Simulation summary

Formula; Symmetry; Functional; Result
La-Ir-Zn compound La8IrZn2; C2/m; r2SCAN; "electron occupation of the 3d subshell per zinc atom 9.9; centroid of the occupied Zn 3d PDOS (EF = 0) -7.08 eV"
palladium indium selenide (Pd8InSe2); Cm; r2SCAN; "electron occupation of the 4p subshell per selenium atom 4.1; centroid of the occupied Se 4p PDOS (EF = 0) -5.58 eV"